Simulation summary

formula  symmetry  case  method  remark  result
S₆Se₂Zr  #12  -  r2SCAN+D3(BJ)  -  density 3.682 g/cm³; mean nearest-neighbor separation 2.477 Å; unit-cell edge length a 11.94 Å; cell parameter along the b axis 3.589 Å; unit-cell parameter c 10.28 Å; β (conventional cell) 115.3 deg
La2GaSi2  Immm  -  r2SCAN+D3(BJ)  -  mean density of states in a window of roughly ±0.2 eV centred on EF 0.638 states/eV per atom
GeTaTi  #189  cell parameters taken from ZrTiGe  TM  doubtful: the average over energy may be far from the value at the Fermi level itself, and can even change the other way  mean density of states in a window of roughly ±0.2 eV centred on EF 0.813 states/eV per atom
KLiBe2Sb2  P-3m1  -  PET-MAD-S 1.6 (machine-learned potential)  -  bulk modulus K 36 GPa